* (110) Pd₃Ga₇ surface (space group Im-3m), top layer a half layer of Ga, then Pd: r2SCAN WF 4.27 eV
* Ta4AlC3 (space group P63/mmc), (10-11) surface, ending in TaAl over C: r2SCAN WF 4.48 eV
* NbPt2Zn (space group P4/mmm), (100) surface, ending in half a plane of Pt over NbZn: r2SCAN WF 4.75 eV
* (10-10) TaMnGe surface (space group P-62m), top layer TaMnGe, then Mn: r2SCAN WF 4.44 eV
* HfFe4Al8 (space group I4/mmm), (100) surface, ending in HfAl4 over Al: r2SCAN WF 4.48 eV
* (001) Hf₄Al₁₁Si surface (space group Pmmm), top layer Al, then Hf: r2SCAN WF 4.01 eV
* (10-10) CaCu5-type LaCo₅ surface, top layer LaCo, then Co: r2SCAN WF 2.65 eV
* (011) Ti₆InSn surface (space group Amm2), top layer Ti, then In: r2SCAN WF 4.16 eV
* (100) MnP-type zirconium monotelluride surface (space group Pnma), top layer Te, then Zr: r2SCAN WF 4.61 eV
* (100) Ba₂Ca₂Ni₃C₅ surface (space group C2/m), top layer Ca, then C: r2SCAN WF 2.43 eV
* (010) Ba₇Ge₆ surface (space group Pnma), top layer Ba, then Ba and Ge: r2SCAN WF 2.44 eV
* CsYbS2 (space group R-3m), (10-14) surface, ending in S over CsYb: r2SCAN+rVV10 WF 4.34 eV
* MnCo2Al3 (space group P4/mmm), (100) surface, ending in MnCo2 over 3 Al: r2SCAN WF 3.99 eV
* FeB2 (space group Pnma), (010) surface, ending in B over Fe: r2SCAN WF 5.54 eV
* (001) Y₂Ni₃RhGa₄ surface (space group P-4m2), top layer Y, then Ni: r2SCAN WF 2.69 eV
* (110) La₃Ga₂Sn₃ surface (space group Cmcm), top layer Sn, then La: r2SCAN WF 3.73 eV
* (010) Zr₄AlC₂ surface (space group Cmcm), top layer Zr, then Al: r2SCAN WF 3.52 eV
* Hf5Al2C3 (space group R-3m), (01-12) surface, ending in Al over Hf, Hf, C and HfC: r2SCAN WF 3.79 eV
* (001) TbNiGa surface (space group Pnma), top layer Tb, then Ni: r2SCAN WF 3.06 eV
* (001) Au₂Be surface (space group I4/mmm), top layer Au, then Be: r2SCAN WF 4.98 eV
* (10-11) hexagonal-diamond germanium surface, top layer a half layer of Ge, then Ge and Ge: r2SCAN WF 4.25 eV; vs expt.: Ge (Fd-3m): work function 4.76 eV
* (011) Ba₆Ge₅N₂ surface (space group Pmmn), top layer Ba, then Ge (out of BaGe) and Ge: r2SCAN WF 2.52 eV
* L12 Mg3In (space group Pm-3m), (110) surface, ending in half a plane of MgIn over 2 Mg: r2SCAN WF 3.76 eV
* (010) Ti₈C₄O₃ surface (space group C2/m), top layer Ti₄C₂O₂, then Ti₄C₂O: r2SCAN WF 3.28 eV